crystal & space group & theory & volume [Å³ per atom] \\
\hline
SnPtSe4 & P2/m & rev-vdW-DF2 & 23.3 \\